Computed values

BeLiSb in P4/nmm was studied in DFT-PBEsol (remark: doubtful), where its static relative permittivity equals 17.
Al$_{2}$AsInP$_{2}$ in I$\bar{4}$m2 was studied in DFT-PBEsol, where its static relative permittivity equals 12.